Calculated properties

BEEF-vdW predicts that a two-dimensional (2D) nanosheet of Hf2ZrV2Se10 (space group C2/m) (2-layer-thick film) (remark: doubtful) has a spin polarisation of the electronic states near the Fermi level of 78.85 %.
vdW-DF2 gives RuPd2Pt6 (space group Immm) a spin polarisation of the electronic states near the Fermi level of -2.71 %.